crystal  symmetry  system  method  remark  result  experiment
Ag2MnGeSe4  I-42m, No. 121  -  PBEsol  without LO-TO splitting  highest optical phonon frequency at Γ 251 cm^-1  -
ordered Sr0.5Ca0.5N2  C2, No. 5  -  M11-L  -  DOS near EF (about ±0.2 eV) 0.469 states/eV per atom  -
Y2AsSb  P-6m2  -  PET-MAD-S 1.6 (machine-learned potential)  -  mean atomic volume 27.7 Å3/atom  -
SBr3  Cm, No. 8  -  rev-vdW-DF2  -  min. optical phonon freq. at Γ (imag. as negative) 21.40 cm^-1  -
In2Al4N3P3  Cm, No. 8  -  MACE-MPA-0 (machine-learned potential)  -  mean atomic volume 16.6 Å3/atom  -
C3H9ClSn  P21/m, No. 11  at 2 gigapascals  HSE06+D3  -  mean atomic volume 10.3 Å3/atom  -
CsScTe2  P63/mmc  -  LDA (VWN)  -  electron band mass 0.53 m_e  -
Ti4S2Se5Te  P3m1  -  MS1  -  calculated band-gap energy 0.00 eV  -
Mg2BO3F  R-3c  -  HSE06  -  ρ_calc 1.894 g/cm3; mean NN distance 1.586 angstrom; unit cell dimension a 4.964 angstrom; unit-cell parameter c 31.16 angstrom; ⟨dNN⟩ (Mg site, 4-fold coordination) 1.932 angstrom  -
niobium tantalum nitride (Nb2TaN3)  I4/mmm, No. 139  -  LAK  -  DOS near EF (about ±0.2 eV) 0.411 states/eV per atom  -
calcium cobalt ruthenium germanide (CaCoRuGe2)  C2, No. 5  -  rev-vdW-DF2  doubtful: the average over energy may be far from the value at the Fermi level itself, and can even change the other way  DOS near EF (about ±0.4 eV) 0.579 states/eV per atom  -
Heusler Co2MnGa  Fm-3m, No. 225  -  PBEsol  -  unit cell dimension a 5.656 angstrom; ρ_calc 8.905 g/cm3; mean NN distance 2.449 angstrom  a = 5.77 Å (L21, 298 K)
gold silicide (AuSi4)  Ccce, No. 68  -  rSCAN  doubtful: the k-mesh, or the interpolation on it, may be too coarse  DOS near EF (about ±0.2 eV) 0.376 states/eV per atom  -
Sr4Ca4Mg3Ag intermetallic  P1, No. 1  at 1 gigapascals  vdW-DF-C09  doubtful: the cells may differ in a second way, such as a distortion that only some of them made, so their differences needn't come from the stated change  DOS near EF (about ±0.4 eV) 0.940 states/eV per atom  -
TaVSi  P-62m  -  r2SCAN  -  mean atomic volume 14.7 Å3/atom  -
TaRh6Al5  Cmmm  -  PBEsol  -  min. optical phonon freq. at Γ (imag. as negative) 114.1 cm^-1  -
tin selenide (SnSe2)  P63/mmc, No. 194  -  r2SCAN+rVV10  doubtful  DOS near EF (about ±0.2 eV) 0.301 states/eV per atom; energy per atom referenced to the I4/mcm structure 53.22 meV per atom  -
MnCoAl2  P4/mmm  on the lattice of MnCoZn2  PBEsol  -  magnetization M 0.77 Bohr magnetons per atom  -
strontium cobalt platinum oxide (Sr3CoPtO6)  R-3c, No. 167  -  LDA  -  magnetization M 0.27 Bohr magnetons per atom  -
magnesium scandium hafnium oxide (MgSc2HfO6)  P-6m2, No. 187  -  HSE06  doubtful: it includes the strain energy of another functional's geometry  ΔEf -3.33 eV/atom  -
SnPt2STe4Se  Cm  -  HISS  -  DOS near EF (about ±0.2 eV) 0.072 states/eV per atom  -
C8H6I4  P-1, No. 2  at 3 gigapascals  r2SCAN+D3(BJ)  -  calculated smallest valence-to-conduction band gap at the same k-point 2.558 eV  -
VPt2Se5Te  P3m1  -  r2SCAN+rVV10  -  ΔEf -0.50 eV/atom  -
tin sulfide (SnS2)  R-3m, No. 166  under biaxial strain of +1.5% in the (10-10) plane  r2SCAN+D3(BJ)  -  E_strained − E_unstrained 2.433 meV per atom; half-trace of the in-plane stress tensor (compression negative) 1.169 GPa  -